First-principles data

Crystal & Space group & System & Method & Remark & Result \\
\hline
tetragonal Cs$_2$IBr & #123 & point defect $\mathrm{Te_{Br}}$, 1 in 8 & PBE & - & M$_{tot}$ per cell 1 Bohr magnetons; highest spin magnetic moment among all atomic sites 0.978 Bohr magnetons \\
Ge$_2$SSe & - & point defect $\mathrm{P_{S}}$ in a sheet, under -1.2% of biaxial strain in its plane, 12.5% P & PBEsol & doubtful & M$_{tot}$ per cell 0.391 Bohr magnetons; highest spin magnetic moment among all atomic sites 0.075 Bohr magnetons \\
trigonal PbSi$_5$C$_6$ & #156 & neutral point defect $\mathrm{V_{C}}$ (site 1 of 6), 36-atom cell & WC & doubtful: the moment doesn't fit the electron count, so bands are partly filled on this k-mesh & M$_{tot}$ per cell 0.556 Bohr magnetons; highest spin magnetic moment among all atomic sites 0.100 Bohr magnetons \\
CuAu-I-type Ga$_2$AsSb & - & neutral point defect $\mathrm{Ga_{Sb}}$, under +2.4% of biaxial strain in the (001) plane, 32-atom cell & PBEsol & doubtful: the moment doesn't fit the electron count, so bands are partly filled on this k-mesh & M$_{tot}$ per cell 0.752 Bohr magnetons; highest spin magnetic moment among all atomic sites 0.046 Bohr magnetons \\
Ga2Al4PAs5 & P3m1 & Hg substituting for Ga (site 1 of 2), 12.5% Hg & PBE & doubtful: the moment doesn't fit the electron count, so bands are partly filled on this k-mesh & M$_{tot}$ per cell 0.551 Bohr magnetons; highest spin magnetic moment among all atomic sites 0.057 Bohr magnetons \\
monoclinic zinc metastannate & #13 & point defect $\mathrm{Al_{Sn}}$, 12.5% Al & RPBE & doubtful: the moment doesn't fit the electron count, so bands are partly filled on this k-mesh & M$_{tot}$ per cell 0.869 Bohr magnetons; highest spin magnetic moment among all atomic sites 0.193 Bohr magnetons \\
wurtzite ZnO & P63mc & neutral Zn vacancy, 36-atom cell & PBE & doubtful: the moment doesn't fit the electron count, so bands are partly filled on this k-mesh & M$_{tot}$ per cell 1.76 Bohr magnetons; highest spin magnetic moment among all atomic sites 0.204 Bohr magnetons \\
monoclinic ZnCdMg$_2$O$_4$ & #8 & neutral point defect $\mathrm{V_{Zn}}$, 32-atom cell & r2SCAN & - & M$_{tot}$ per cell 2 Bohr magnetons; highest spin magnetic moment among all atomic sites 0.451 Bohr magnetons \\
monoclinic Al$_5$GaN$_6$ & #8 & point defect $\mathrm{C_{N}}$ (site 2 of 6), 1 in 18 & LDA & - & M$_{tot}$ per cell 1 Bohr magnetons; highest spin magnetic moment among all atomic sites 0.539 Bohr magnetons \\
monoclinic MoWTe$_4$ & #8 & point defect $\mathrm{Cr_{W}}$, 1 in 6 & r2SCAN+rVV10 & - & M$_{tot}$ per cell 0.000 Bohr magnetons; highest spin magnetic moment among all atomic sites 2.406 Bohr magnetons \\
CsAlO2 & Fd-3m & neutral Al interstitial, 32-atom cell & PW91 & - & M$_{tot}$ per cell 1 Bohr magnetons; highest spin magnetic moment among all atomic sites 0.134 Bohr magnetons \\
ilmenite-type magnesium metastannate & - & point defect $\mathrm{In_{Sn}}$, 1 in 8 & PBEsol & - & M$_{tot}$ per cell 1 Bohr magnetons; highest spin magnetic moment among all atomic sites 0.103 Bohr magnetons \\
CuAu-ordered Ga2PAs & P-4m2 & neutral Ga-on-As antisite, 32-atom cell & LDA & doubtful & M$_{tot}$ per cell 0.000 Bohr magnetons; highest spin magnetic moment among all atomic sites 0.000 Bohr magnetons \\
triclinic PdPtSe$_2$S$_2$ & #2 & point defect $\mathrm{Br_{Se}}$ (next to 2 Pt and 1 Se), 12.5% Br & rev-vdW-DF2 & - & M$_{tot}$ per cell 0.928 Bohr magnetons; highest spin magnetic moment among all atomic sites 0.275 Bohr magnetons \\
GeSi2N4 & Pm & neutral Ge vacancy (site 2 of 2), 28-atom cell & PBE & - & M$_{tot}$ per cell 4.001 Bohr magnetons \\
rhombohedral Ga$_4$PAs$_2$Sb & #160 & point defect $\mathrm{Ge_{Sb}}$, 1 in 4 & PBEsol & doubtful: the moment doesn't fit the electron count, so bands are partly filled on this k-mesh & M$_{tot}$ per cell 0.534 Bohr magnetons; highest spin magnetic moment among all atomic sites 0.043 Bohr magnetons \\